Computed values

Ag at the Σ19 (116)[1-10] symmetric tilt grain boundary in bcc Mo, 1.63 solute atoms per nm²
functional: DFT (PBEsol)
remark: the same calculation in r2SCAN missed its lab check
segregation energy from its most stable site in bulk Mo (negative if bound) (most stable site): -1.23 eV